Computed values

Al(CH3)F2 adsorbed on Al/Ni-terminated NiAl(110) was studied in detailed balance with unit sticking on rev-vdW-DF2 (remark: this method missed its lab check on binding energies), where its log₁₀ of the desorption rate coefficient in s⁻¹ at 200 °C equals -0.3, its log₁₀ of the desorption rate coefficient in s⁻¹ at 300 °C equals 2.8 and its log₁₀ of the desorption rate coefficient in s⁻¹ at 400 °C equals 4.9. atomic Br adsorbed on N-terminated ε-TaN(10-11) was studied in detailed balance with unit sticking on RPBE//rev-vdW-DF2 (remark: the same calculation in rev-vdW-DF2 missed its lab check on binding energies), where its log₁₀ of the desorption rate coefficient in s⁻¹ at 200 °C equals -25.5, its log₁₀ of the desorption rate coefficient in s⁻¹ at 300 °C equals -18.6 and its log₁₀ of the desorption rate coefficient in s⁻¹ at 400 °C equals -13.8.